DFT (PBEsol) predicts that WCoPt2(100) surface (space group I4/mmm) (3.8 Å slab) has a density of states N(E) averaged over approximately E_F ± 0.2 eV of 1.248 states/eV per atom, a spin polarisation of the electronic states near the Fermi level of -9.95 % and a highest spin moment of any atom of 0.916 Bohr magnetons.

TASK gives the (110) surface of Heusler ScCu2Ga (space group Fm-3m) (10.8 Å film) a density of states N(E) averaged over approximately E_F ± 0.2 eV of 0.426 states/eV per atom.

r2SCAN meta-GGA gives La6AgGa(100) surface (space group I4/mmm) (5.3 Å slab) a density of states N(E) averaged over approximately E_F ± 0.2 eV of 1.240 states/eV per atom.

DFT-LDA gives the (11-20) surface of ZrInSeS (space group R3m) (5.4 Å film) a density of states N(E) averaged over approximately E_F ± 0.2 eV of 0.383 states/eV per atom.

DFT (PBEsol) gives BaIrGa2(11-20) surface (space group R-3m) (6.4 Å slab) a density of states N(E) averaged over approximately E_F ± 0.2 eV of 0.845 states/eV per atom.

DFT-LDA gives Y3Fe2B2N3 (space group I4/mmm) a density of states N(E) averaged over approximately E_F ± 0.2 eV of 0.286 states/eV per atom, a spin polarisation of the electronic states near the Fermi level of -34.66 % and a highest spin moment of any atom of 1.282 Bohr magnetons.

r2SCAN meta-GGA gives a (110) surface slab of Nb2IrPd (roughly 8 Å in thickness, outermost Nb sites occupied by Ta) a density of states N(E) averaged over approximately E_F ± 0.2 eV of 0.764 states/eV per atom.

HSE12 gives PdAg5(010) surface (space group Cmmm) (12.0 Å slab) a density of states N(E) averaged over approximately E_F ± 0.2 eV of 0.196 states/eV per atom.

DFT (PBEsol) gives a (100) surface slab of FePt2Ni (thickness t ≈ 9 Å) a density of states N(E) averaged over approximately E_F ± 0.2 eV of 1.114 states/eV per atom, a spin polarisation of the electronic states near the Fermi level of -44.37 % and a highest spin moment of any atom of 3.202 Bohr magnetons.

DFT (PBEsol) predicts that the (001) surface of NpB12 (space group Fm-3m) (11.1 Å film) has a density of states N(E) averaged over approximately E_F ± 0.2 eV of 0.550 states/eV per atom and a spin polarisation of the electronic states near the Fermi level of 45.16 %.

HSE06 hybrid DFT predicts that UPt (space group R-3m) has a density of states N(E) averaged over approximately E_F ± 0.2 eV of 0.892 states/eV per atom, a spin polarisation of the electronic states near the Fermi level of -7.83 % and a highest spin moment of any atom of 1.213 Bohr magnetons.

BEEF-vdW predicts that MnIr3(111) surface (space group Pm-3m) (8.7 Å slab) has a density of states N(E) averaged over approximately E_F ± 0.2 eV of 1.264 states/eV per atom, a spin polarisation of the electronic states near the Fermi level of 18.29 % and a highest spin moment of any atom of 3.504 Bohr magnetons.

HSE06 hybrid DFT gives a (001) film of CaPdIn2 (about 8 Å thick) a density of states N(E) averaged over approximately E_F ± 0.2 eV of 0.576 states/eV per atom.

DFT (PBEsol) predicts that Ta2Mo(110) surface (space group I4/mmm) (11.3 Å slab) has a density of states N(E) averaged over approximately E_F ± 0.2 eV of 0.896 states/eV per atom.

DFT (PBEsol) predicts that Rh5NiAl4 (space group P4/mmm) has a density of states N(E) averaged over approximately E_F ± 0.2 eV of 0.548 states/eV per atom, a spin polarisation of the electronic states near the Fermi level of -51.64 %, a modulus of rigidity (Hill average) of 103.7 GPa, a VRH Young's modulus of 268.3 GPa, a c11 of 321.0 GPa and a c12 of 160.0 GPa.

HSE06 hybrid DFT gives Pt2Ni3Al5(101) surface (space group P4/mmm) (5.8 Å slab) (remark: doubtful) a density of states N(E) averaged over approximately E_F ± 0.2 eV of 0.357 states/eV per atom.

HSE06 hybrid DFT gives the (110) surface of Ti2ZnAl (space group P4/mmm) (9.9 Å film) a density of states N(E) averaged over approximately E_F ± 0.2 eV of 0.751 states/eV per atom.

HISS predicts that a (10-10) surface slab of Hf2Co3Ge (≈9-Å-thick layer, indices in the ordered crystal's lattice basis) has a density of states N(E) averaged over approximately E_F ± 0.2 eV of 0.539 states/eV per atom.

DFT (PBEsol) predicts that the (001) surface of ScMnGe (space group P4/nmm) (6.7 Å film) has a density of states N(E) averaged over approximately E_F ± 0.2 eV of 0.322 states/eV per atom, a spin polarisation of the electronic states near the Fermi level of -85.52 % and a highest spin moment of any atom of 2.001 Bohr magnetons.

r2SCAN meta-GGA gives Mg2Ti4CN (space group P-3m1) a density of states N(E) averaged over approximately E_F ± 0.2 eV of 0.610 states/eV per atom.

MS1 predicts that IrPt2S6 (space group C2/m) has a density of states N(E) averaged over approximately E_F ± 0.2 eV of 0.428 states/eV per atom.

vdW-DF-C09 gives a (11-20) surface slab of IrRhZn4Si2 (roughly 8 Å in thickness, outermost Ir sites occupied by Ru) a density of states N(E) averaged over approximately E_F ± 0.2 eV of 0.490 states/eV per atom.

SOGGA gives Pd2AuCu3(110) surface (space group P4/mmm) (4.3 Å slab) a density of states N(E) averaged over approximately E_F ± 0.2 eV of 0.484 states/eV per atom.

DFT (PBEsol) predicts that VMnFeAl(110) surface (space group F-43m) (6.0 Å slab) (remark: doubtful) has a density of states N(E) averaged over approximately E_F ± 0.2 eV of 0.959 states/eV per atom, a spin polarisation of the electronic states near the Fermi level of -29.99 % and a highest spin moment of any atom of 2.596 Bohr magnetons.

HSE06+D3(BJ) gives an isolated sheet of tin ditelluride (space group R-3m) (2-layer) a density of states N(E) averaged over approximately E_F ± 0.2 eV of 0.340 states/eV per atom.

HSE06 hybrid DFT gives YZr2Zn(110) surface (space group P4mm) (7.0 Å slab) a density of states N(E) averaged over approximately E_F ± 0.2 eV of 0.952 states/eV per atom.

DFT (PBEsol) predicts that TiSiSb(100) surface (space group P4/nmm) (10.8 Å slab) has a density of states N(E) averaged over approximately E_F ± 0.2 eV of 0.652 states/eV per atom.

DFT (PBEsol) gives HfIrSn(110) surface (space group F-43m) (11.1 Å slab) a density of states N(E) averaged over approximately E_F ± 0.2 eV of 0.903 states/eV per atom.

DFT (PBEsol) gives a (100) surface slab of PdAg3 (~12 Å slab cut parallel to {0001} of the hexagonal parent structure, with Li occupying the outermost Ag sites) a density of states N(E) averaged over approximately E_F ± 0.2 eV of 0.267 states/eV per atom.

DFT (PBEsol) predicts that Au3GeSb(010) surface (space group P-1) (6.2 Å slab) has a density of states N(E) averaged over approximately E_F ± 0.2 eV of 0.408 states/eV per atom.

HSE06 hybrid DFT gives La6P5S(010) surface (space group C2/m) (12.6 Å slab) a density of states N(E) averaged over approximately E_F ± 0.2 eV of 0.229 states/eV per atom.

r²SCAN+D3(BJ) gives an isolated sheet of NbMo4SSe9 (space group Cm) (2-layer) a density of states N(E) averaged over approximately E_F ± 0.2 eV of 0.353 states/eV per atom.